Computed values

DFT-HSE06 predicts that NaSbSeS (P2/m) has a theoretical VBM–CBM gap of 1.30 eV.